Simulation summary

Hf3Mn2Pd (#123), +2% biaxial strain parallel to (110) | PBEsol+DMFT | long-time d-shell moment in the paramagnet (maximum over sites) 0.313 Bohr magnetons | largest equal-time local magnetic moment of any d shell 1.824 Bohr magnetons | mass enhancement factor 1.285
Pt7Ni4 (#2), (010) plane strained biaxially by +2%, remaining dimensions unchanged | PBEsol+DMFT | long-time d-shell moment in the paramagnet (maximum over sites) 0.456 Bohr magnetons | largest equal-time local magnetic moment of any d shell 1.064 Bohr magnetons | mass enhancement factor 1.693
RuNi5 (#38) | PBEsol+DMFT | long-time d-shell moment in the paramagnet (maximum over sites) 0.357 Bohr magnetons | largest equal-time local magnetic moment of any d shell 1.565 Bohr magnetons | mass enhancement factor 1.924
Y2PdMn3Sn4 (#115), in the unit cell of Y2PdMn3Ga4 | PBEsol+DMFT | long-time d-shell moment in the paramagnet (maximum over sites) 3.204 Bohr magnetons | largest equal-time local magnetic moment of any d shell 3.407 Bohr magnetons
CoPt2Ni9 (P-3m1) | PBEsol+DMFT | long-time d-shell moment in the paramagnet (maximum over sites) 1.619 Bohr magnetons | largest equal-time local magnetic moment of any d shell 1.885 Bohr magnetons
Ti3MoRu3Co (P4mm), +1% biaxial strain in the (100) plane | PBEsol+DMFT | long-time d-shell moment in the paramagnet (maximum over sites) 0.854 Bohr magnetons | largest equal-time local magnetic moment of any d shell 1.817 Bohr magnetons | mass enhancement factor 1.862
Mg3CrO6 (#146), in the unit cell of Mg3MoO6 | PBEsol+DMFT | long-time d-shell moment in the paramagnet (maximum over sites) 0.021 Bohr magnetons | largest equal-time local magnetic moment of any d shell 1.715 Bohr magnetons
HfTi2Pd4Sb4 (#40) | PBEsol+DMFT | long-time d-shell moment in the paramagnet (maximum over sites) 0.039 Bohr magnetons | largest equal-time local magnetic moment of any d shell 1.621 Bohr magnetons
LiLa2RuO6 (#14) | PBEsol+DMFT | long-time d-shell moment in the paramagnet (maximum over sites) 2.318 Bohr magnetons | largest equal-time local magnetic moment of any d shell 2.642 Bohr magnetons
K2CaMnV2O8 (#164) | PBEsol+DMFT | long-time d-shell moment in the paramagnet (maximum over sites) 4.803 Bohr magnetons | largest equal-time local magnetic moment of any d shell 4.824 Bohr magnetons
CrCo2PdN (P4/mmm) | PBEsol+DMFT | long-time d-shell moment in the paramagnet (maximum over sites) 2.086 Bohr magnetons | largest equal-time local magnetic moment of any d shell 2.808 Bohr magnetons
Fe3Pd2Ni (#12), pressure: 9 GPa | PBEsol+DMFT | long-time d-shell moment in the paramagnet (maximum over sites) 2.426 Bohr magnetons | largest equal-time local magnetic moment of any d shell 2.696 Bohr magnetons